Simulation summary

At the WC level, the platinum germanide Pt7Ge (Fm-3m, cubic) shows a density of states within about 0.4 eV of the Fermi energy of 0.967 states/eV per atom.
At the HSE06 hybrid DFT level, a neutral Ga antisite on the Te site (site 1 of 6) in GaIn6SeTe6 (Cm, monoclinic) (42-atom host supercell) shows a density of states within about 0.4 eV of the Fermi energy of 0.304 states/eV per atom.
According to DFT (PBEsol), a neutral vacancy on the Pt sublattice in barium platinum silicide Ba2PtSi (R3m, rhombohedral) (28-atom host supercell) has a density of states within about 0.4 eV of the Fermi energy of 0.787 states/eV per atom.
According to BEEF-vdW, Pt2SSe3 (Cm, monoclinic) has a density of states within about 0.4 eV of the Fermi energy of 0.191 states/eV per atom.
According to HSE06 hybrid DFT, Ge incorporated on the In sublattice in BaMgPt2In intermetallic (I-4m2, tetragonal) (on 1 of 5 sublattice sites) has a density of states within about 0.4 eV of the Fermi energy of 0.406 states/eV per atom.
At the DFT-LDA level, the neutral O self-interstitial in magnesium iridium oxide MgIrO4 (P2_1/c, monoclinic) (24-atom host supercell) shows a density of states within about 0.4 eV of the Fermi energy of 0.620 states/eV per atom.
At the HSE06 hybrid DFT level, Au incorporated on the Pt sublattice (site 2 of 2) in α-NbPt3 (on 1 of 24 sublattice sites) shows a density of states within about 0.4 eV of the Fermi energy of 0.393 states/eV per atom.
According to SOGGA11, the titanium iridium silicide TiIrSi (P31m, trigonal) has a density of states within about 0.4 eV of the Fermi energy of 0.663 states/eV per atom.
At the DFT-LDA level, the iron cobalt germanide Fe2CoGe (F-43m, cubic) shows a density of states within about 0.4 eV of the Fermi energy of 0.775 states/eV per atom, a spin polarization around the Fermi energy of -16.08 % and a largest local magnetic moment (spin contribution) of 2.495 μB.
According to DFT-LDA, a neutral Sb antisite on the Ge site (site 2 of 2) in Ge5La8Sb (I-4, tetragonal) (28-atom host supercell) has a density of states within about 0.4 eV of the Fermi energy of 0.648 states/eV per atom.
According to DFT (PBEsol), a neutral vacancy on the Mn sublattice in gadolinium vanadium manganese oxide GdV4Mn3O12 (Im-3, cubic) (40-atom host supercell) has a density of states within about 0.4 eV of the Fermi energy of 0.556 states/eV per atom, a spin polarization around the Fermi energy of 20.55 %, a net μ_spin per cell of 46.21 μB and a largest local magnetic moment (spin contribution) of 6.936 μB.
At the r2SCAN meta-GGA level, Si incorporated on the Ag sublattice in Ti2Ag intermetallic (I4/mmm, tetragonal) (on 1 of 9 sublattice sites) shows a density of states within about 0.4 eV of the Fermi energy of 0.812 states/eV per atom.
At the r2SCAN meta-GGA level, As incorporated on the Pd sublattice in B20 AlPd (on 1 of 16 sublattice sites) shows a density of states within about 0.4 eV of the Fermi energy of 0.214 states/eV per atom.
At the DFT-LDA level, a neutral S-on-Se antisite in TiMo3S6Se2 (Pmm2) (24-atom cell) shows a density of states within about 0.4 eV of the Fermi energy of 0.354 states/eV per atom.
According to DFT (PBEsol), a neutral V-on-Zr antisite in ZrVMn4 (F-43m) (24-atom cell) has a density of states within about 0.4 eV of the Fermi energy of 1.557 states/eV per atom, a net μ_spin per cell of 0.000 μB and a largest local magnetic moment (spin contribution) of 0.000 μB.
According to DFT (PBEsol), Ge incorporated on the Sb sublattice in titanium copper antimonide TiCu2Sb (P4/mmm, tetragonal) (on 1 of 8 sublattice sites) has a density of states within about 0.4 eV of the Fermi energy of 0.477 states/eV per atom.
According to DFT (PBEsol), TaIr3 intermetallic (R-3m, rhombohedral) has a density of states within about 0.4 eV of the Fermi energy of 0.400 states/eV per atom, a VRH shear modulus G of 214.4 GPa, a polycrystalline Young's modulus (Hill) of 535.6 GPa, an elastic constant C11 of 660.6 GPa, an elastic constant C12 of 212.3 GPa and an elastic constant C13 of 185.7 GPa.
At the r2SCAN+SOC level, YSc3Cu4 intermetallic (P4/mmm, tetragonal) shows a density of states within about 0.4 eV of the Fermi energy of 0.692 states/eV per atom.
At the r2SCAN meta-GGA level, Co incorporated on the Rh sublattice in C15 LaRh2 (on 1 of 16 sublattice sites) shows a density of states within about 0.4 eV of the Fermi energy of 0.723 states/eV per atom.
According to DFT (PBEsol), Cd incorporated on the In sublattice in Hf3Fe2In3 intermetallic (P31m, trigonal) (on 1 of 9 sublattice sites) has a density of states within about 0.4 eV of the Fermi energy of 0.789 states/eV per atom.
According to r2SCAN+SOC, a neutral vacancy on the Mo sublattice in molybdenum ruthenium silicide MoRu2Si (P4/mmm, tetragonal) (32-atom host supercell) has a density of states within about 0.4 eV of the Fermi energy of 0.565 states/eV per atom.
At the rev-vdW-DF2 level, a neutral Mg antisite on the Cu site (site 2 of 2) in MgCu6Al intermetallic (P-6m2, hexagonal) (24-atom host supercell) shows a density of states within about 0.4 eV of the Fermi energy of 0.298 states/eV per atom.
At the HSE06 hybrid DFT level, Ca3Ir2Ga intermetallic (R-3c, rhombohedral) shows a density of states within about 0.4 eV of the Fermi energy of 0.416 states/eV per atom.
At the WC level, a neutral vacancy on the Ag sublattice in Ba4AgZn3 intermetallic (Pmm2, orthorhombic) (32-atom host supercell) shows a density of states within about 0.4 eV of the Fermi energy of 0.890 states/eV per atom.
According to HSE06 hybrid DFT, Tc2P3 (C2/m) has a density of states within about 0.4 eV of the Fermi energy of 0.194 states/eV per atom.
According to DFT-LDA, the manganese gallium germanide MnGaGe (P4/nmm, tetragonal) has a density of states within about 0.4 eV of the Fermi energy of 0.581 states/eV per atom, a spin polarization around the Fermi energy of 1.72 % and a largest local magnetic moment (spin contribution) of 2.766 μB. When it is measured, the ordered moment is 1.66 μB (Cu2Sb type, for Mn, M(I) site).
According to r2SCAN meta-GGA, Pd4S (P-421c) has a density of states within about 0.4 eV of the Fermi energy of 0.595 states/eV per atom.
According to r2SCAN meta-GGA, a neutral vacancy on the Hf sublattice in hafnium tantalum niobium carbide HfTa2Nb2C5 (R-3m, rhombohedral) (40-atom host supercell) has a density of states within about 0.4 eV of the Fermi energy of 0.299 states/eV per atom.
At the rev-vdW-DF2 level, Cu incorporated on the Ir sublattice in Hf2MnIr intermetallic (Fm-3m, cubic) (on 1 of 8 sublattice sites) shows a density of states within about 0.4 eV of the Fermi energy of 0.367 states/eV per atom.
At the rev-vdW-DF2 level, Hf incorporated on the Ta sublattice in TiTaW intermetallic (P3m1, trigonal) (on 1 of 9 sublattice sites) shows a density of states within about 0.4 eV of the Fermi energy of 1.173 states/eV per atom.
At the TM level, ZrNb3CN3 (P3m1) shows a density of states within about 0.4 eV of the Fermi energy of 0.381 states/eV per atom.
According to BEEF-vdW, Ga incorporated on the Sn sublattice (site 2 of 3) in La2IrSn8 intermetallic (Cmmm, orthorhombic) (on 1 of 24 sublattice sites) has a density of states within about 0.4 eV of the Fermi energy of 0.434 states/eV per atom.